First-principles data

Calculations on CoZr3As2 in Pnma with r²SCAN yield a main component V_zz of the EFG tensor at Co of -2.61 ×10²¹ V/m², a η of the EFG at Co of 0.78, a magnitude of the Co quadrupole coupling constant of 26.5 MHz and a highest nuclear quadrupole resonance frequency of cobalt of 5.32 MHz.
With r2SCAN+rVV10, we obtain for Zr(HPO4)2·H2O in P21/c an energy above the convex hull of 0.0 meV atom⁻¹, an atomisation energy per atom of 5.22 eV/atom and a density ρ of 2.92 g/cm3. Measurements on it find a density of 2.72 g/cm³ (α).
With r²SCAN, we obtain for GdScGeH in I4/mmm an on-site magnetic moment m_Sc of -0.03 Bohr magnetons.
Calculations on UGdEu2O6 in Fm-3m with r2SCAN+U yield an unsigned on-site spin magnetic moment (Eu, w/ SOC) of 6.90 Bohr magnetons, an unsigned on-site spin magnetic moment (Gd, w/ SOC) of 6.78 Bohr magnetons, an unsigned on-site spin magnetic moment (U, w/ SOC) of 0.80 Bohr magnetons and a net spin moment μ_S from a spin-orbit calculation of 19.97 μB per formula unit.
With HSE, we obtain for CdCu2Te3O8Cl2 in P2/c a calculated band gap of 3.89 eV.
With r²SCAN, we obtain for Sc2Se2S in C2/m an average partial charge on scandium by Bader partitioning of 1.83 e, an average partial charge on selenium by Bader partitioning of -1.19 e and an average partial charge on sulfur by Bader partitioning of -1.27 e.
With r2SCAN+rVV10 shifted to the HSE06 gap, we obtain for C16H18O8Zn in C2 a long-wavelength limit of the optical refractive index n_∞ of 1.72, a high-frequency dielectric constant of 2.97, a refractive index n (λ = 589 nm) of 1.76, a static electronic birefringence of 0.154, a Δn(589 nm) of 0.168 and an Abbe coefficient of 29.
Calculations on VSBr in P21/m with r2SCAN+rVV10 yield an atomic volume of 21.7 A^3/atom.
With r2SCAN + SOC, we obtain for Tl2ZnGeS4 in I-42m a spin-splitting energy ΔE (VB) of 0.00 meV and a spin splitting of the conduction band of 0.00 meV.
With r²SCAN, we obtain for Pt2Mg in I41/amd a resistivity × MFP, worst axis of 22.1 ×10⁻¹⁶ Ω m².
Calculations on V3SnO8 in Cm with HSE yield a magnitude of the largest V magnetic moment within atomic spheres of 0.87 Bohr magnetons.
Calculations on SnCdRbCs in P21/m with r²SCAN yield an average partial charge on cesium by Bader partitioning of 0.67 e, an average partial charge on rubidium by Bader partitioning of 0.71 e, an average partial charge on cadmium by Bader partitioning of -0.29 e and an average partial charge on tin by Bader partitioning of -1.08 e.